Calculated properties

Zr3Ti2Si3 in P63/mcm, W substituting for Ti, 1 in 8 by rev-vdW-DF2 -> density of states within about 0.4 eV of the Fermi energy 0.583 states/eV per atom
Pd2AuAgCu2Sn2 in Pm by revPBE+SOC (remark: doubtful: it includes the strain energy of another functional's geometry) -> formation energy referenced to the Pm phases of Pd3AgCu2Sn2 and Au3AgCu2Sn2 2.501 meV/atom